Calculated properties

At the GGA-PBEsol level, pre-perovskite lead titanate (I4/m, tetragonal) (ε_biax = +2% in the (001) plane) shows a harmonic mean of the directional hole effective masses of 1.117 m_0, an E_strain of 2.465 meV per atom and a half-trace of the in-plane stress tensor (compression negative) of 1.607 GPa.

At the rev-vdW-DF2 level, orthorhombic Na6Cl5Br (Cmmm, orthorhombic) ((010) in-plane biaxial strain of -1.5%, no out-of-plane cell relaxation) shows a harmonic mean of the directional hole effective masses of 1.292 m_0.

At the vdW-DF-cx level, monoclinic AlGa2BN4 (Cm, monoclinic) (at a pressure of 1.5 GPa) (remark: doubtful) shows a harmonic mean of the directional hole effective masses of 0.707 m_0.

According to LDA, trigonal PbCdTe2 (lead cadmium telluride) (P3m1, trigonal) (at a pressure of 0.5 GPa) has a harmonic mean of the directional hole effective masses of 0.395 m_0.

At the GGA-PBE level, orthorhombic Pb2SnTiO6 (lead tin titanium oxide) (Pmm2, orthorhombic) (+6.75% [100]/[001] shear strain) (remark: doubtful) shows a harmonic mean of the directional hole effective masses of 0.719 m_0.

According to r²SCAN, monoclinic Si3CO8 (C2, monoclinic) has a harmonic mean of the directional hole effective masses of 2.204 m_0, a G_VRH of 54.73 GPa and an aggregate Young's modulus Y (VRH) of 111.4 GPa.

According to TASK, 1T-tin diselenide (P-3m1, trigonal) (+5.4% [1-100]/[0001] shear strain) has a harmonic mean of the directional hole effective masses of 0.980 m_0.

At the GGA-PBEsol level, Ga5PAs4 (Cm) shows a harmonic mean of the directional hole effective masses of 0.116 m_0.

At the AM05 level, rhombohedral Na2TaNbO6 (sodium tantalum niobium oxide) (R3, rhombohedral) (ε_biax = +1% in the (0001) plane) (remark: doubtful) shows a harmonic mean of the directional hole effective masses of 3.983 m_0.

According to GGA-PBEsol, orthorhombic ZrHf3O8 (zirconium hafnium oxide) (Cmmm, orthorhombic) (+5.4% [001]/[100] shear strain) has a harmonic mean of the directional hole effective masses of 2.027 m_0.

According to GGA-PBEsol, ZnCdBi4Se8 (C2) has a harmonic mean of the directional hole effective masses of 0.412 m_0.

At the GGA-PBE level, Mg2Zn5O7 (R3m) shows a harmonic mean of the directional hole effective masses of 0.762 m_0.